DFT results

- c-Si, point defect Zn_{i}, charge +1, spin 1/2, about Td symmetry, nucleus: Si with 4 Si at 2.36 Å, 7.08 Å from the atom with the most spin, mean of 4 alike: DD-PBE0 on HSE06 geometries (remark: probably depends on the cell's size) atomic spin population (Voronoi partitioning) 0.001 electrons